First-principles data

r2SCAN-D4/SMD//B3LYP-D4 gives aqueous-phase silicon–nitrogen bond hydrolysis assisted by H3PO4 in silicon nitride modeled as the Si(NH2)2(OH)-NHSiH3 cluster (3 added explicit waters, c(etchant) = 1 mol/L, along the associative path) (remark: this method missed its lab check) a Gibbs energy of the eighth transition state relative to the separated reactants (Si-N breaks, 25 °C) of -26.9 kJ/mol and a Gibbs free energy change from the separated reactants to the product complex at 25 °C of -57.8 kJ/mol.